First-principles data

DFT (r2SCAN) gives luberoite (Pt₅Se₄) a C44 of 59.0 GPa, a C55 of 40.3 GPa, a C66 of 98.0 GPa, a C15 of 2.4 GPa, a C25 of 4.7 GPa and a C35 of 2.3 GPa.